Simulation summary

1. MnCoCuGe₂ (Pmma), u: 6.6, j: 0.84, double counting: fixed, bands: pbesol, kelvin: 600: PBEsol+DMFT at 600 K with U = 6.6 eV, J = 0.84 eV and a fixed double counting, paramagnetic band gap of the paramagnetic state from DMFT 0.0 eV, maximum persistent local magnetic moment along one axis in the paramagnetic state (DMFT) 2.43 Bohr magnetons, largest DMFT instantaneous local moment m_inst along the spin quantisation axis 2.916 Bohr magnetons
2. Pr₄FeSn₈ (Pmm2), j: 0.4, double counting: following, bands: pbesol, kelvin: 600: PBEsol+DMFT at 600 K with J = 0.4 eV, paramagnetic (remark: 4f levels left out; 4f moments left out) band gap of the paramagnetic state from DMFT 0.0 eV, mass renormalisation factor within DMFT 1.28, DMFT Sommerfeld coefficient Cel/T per formula unit 31.3 mJ/(mol K²), maximum persistent local magnetic moment along one axis in the paramagnetic state (DMFT) 0.68 Bohr magnetons, largest DMFT instantaneous local moment m_inst along the spin quantisation axis 1.678 Bohr magnetons
3. MgFeIr (Imma): r2SCAN+DMFT at 600 K with a fixed double counting, paramagnetic band gap of the paramagnetic state from DMFT 0.0 eV
4. NaFe₂GeN (Cmcm): r2SCAN+DMFT at 600 K with a fixed double counting, paramagnetic band gap of the paramagnetic state from DMFT 0.0 eV, largest DMFT instantaneous local moment m_inst along the spin quantisation axis 1.97 Bohr magnetons, maximum persistent local magnetic moment along one axis in the paramagnetic state (DMFT) 0.83 Bohr magnetons
5. Th3CoSi2 (Pnma): PBEsol+DMFT at 600 K with a fixed double counting, paramagnetic band gap of the paramagnetic state from DMFT 0.0 eV, mass renormalisation factor within DMFT 1.09, DMFT Sommerfeld coefficient Cel/T per formula unit 16.4 mJ/(mol K²), instantaneous on-site magnetic moment m_inst (DMFT) 1.452 Bohr magnetons, DMFT persistent local moment 0.17 Bohr magnetons
6. VNiSi (Pnma): r2SCAN+DMFT at 600 K with a fixed double counting, paramagnetic band gap of the paramagnetic state from DMFT 0.0 eV, mass renormalisation factor within DMFT 1.36, DMFT Sommerfeld coefficient Cel/T per formula unit 7.3 mJ/(mol K²), largest DMFT instantaneous local moment m_inst along the spin quantisation axis 1.91 Bohr magnetons, maximum persistent local magnetic moment along one axis in the paramagnetic state (DMFT) 0.35 Bohr magnetons
7. Fe₄Al₃Si (P4/mmm): r2SCAN+DMFT at 600 K with a fixed double counting, paramagnetic band gap of the paramagnetic state from DMFT 0.0 eV, largest DMFT instantaneous local moment m_inst along the spin quantisation axis 1.96 Bohr magnetons, maximum persistent local magnetic moment along one axis in the paramagnetic state (DMFT) 1.28 Bohr magnetons
8. CuNiGe₂O₆ (P1̄), double counting: following, bands: r2scan, kelvin: 600: r2SCAN+DMFT at 600 K, paramagnetic band gap of the paramagnetic state from DMFT 4.2 eV, DMFT persistent local moment 1.86 Bohr magnetons, instantaneous on-site magnetic moment m_inst (DMFT) 1.894 Bohr magnetons
9. Fe13Ge3 (Pm-3m), j: 0.45, double counting: fixed, bands: r2scan, kelvin: 600: r2SCAN+DMFT at 600 K with J = 0.45 eV and a fixed double counting, paramagnetic band gap of the paramagnetic state from DMFT 0.0 eV, maximum persistent local magnetic moment along one axis in the paramagnetic state (DMFT) 1.95 Bohr magnetons, largest DMFT instantaneous local moment m_inst along the spin quantisation axis 2.32 Bohr magnetons
10. HfFe₃Co₈Ga₄ (R3̄m): r2SCAN+DMFT at 600 K with a fixed double counting, paramagnetic band gap of the paramagnetic state from DMFT 0.0 eV, largest DMFT instantaneous local moment m_inst along the spin quantisation axis 2.84 Bohr magnetons, maximum persistent local magnetic moment along one axis in the paramagnetic state (DMFT) 2.64 Bohr magnetons
11. MnRuGa2 (P4/mmm): PBEsol+DMFT at 600 K with a fixed double counting, paramagnetic band gap of the paramagnetic state from DMFT 0.0 eV, largest DMFT instantaneous local moment m_inst along the spin quantisation axis 3.10 Bohr magnetons, maximum persistent local magnetic moment along one axis in the paramagnetic state (DMFT) 2.77 Bohr magnetons
12. Y₃Ni₆Ge₂ (Im3̄m), double counting: fixed, bands: r2scan, kelvin: 600: r2SCAN+DMFT at 600 K with a fixed double counting, paramagnetic band gap of the paramagnetic state from DMFT 0.0 eV, mass renormalisation factor within DMFT 1.26
13. YCo₆Ga₆ (Immm): r2SCAN+DMFT at 600 K with a fixed double counting, paramagnetic band gap of the paramagnetic state from DMFT 0.0 eV, largest DMFT instantaneous local moment m_inst along the spin quantisation axis 1.50 Bohr magnetons, maximum persistent local magnetic moment along one axis in the paramagnetic state (DMFT) 0.53 Bohr magnetons
14. Ho₂NiSi (P2₁/m): r2SCAN+DMFT at 600 K with a fixed double counting, paramagnetic (remark: 4f levels left out; 4f moments left out) band gap of the paramagnetic state from DMFT 0.0 eV, mass renormalisation factor within DMFT 1.04, DMFT Sommerfeld coefficient Cel/T per formula unit 3.8 mJ/(mol K²), largest DMFT instantaneous local moment m_inst along the spin quantisation axis 0.99 Bohr magnetons, maximum persistent local magnetic moment along one axis in the paramagnetic state (DMFT) 0.00 Bohr magnetons
15. NbVCr (Imma): PBEsol+DMFT at 600 K with a fixed double counting, paramagnetic band gap of the paramagnetic state from DMFT 0.0 eV, mass renormalisation factor within DMFT 1.20, DMFT Sommerfeld coefficient Cel/T per formula unit 4.2 mJ/(mol K²), largest DMFT instantaneous local moment m_inst along the spin quantisation axis 2.00 Bohr magnetons, maximum persistent local magnetic moment along one axis in the paramagnetic state (DMFT) 0.10 Bohr magnetons
16. RbCr3S5 (C2/m): PBEsol+DMFT at 600 K with a fixed double counting, paramagnetic band gap of the paramagnetic state from DMFT 0.9 eV, largest DMFT instantaneous local moment m_inst along the spin quantisation axis 3.33 Bohr magnetons, DMFT persistent local moment 3.11 Bohr magnetons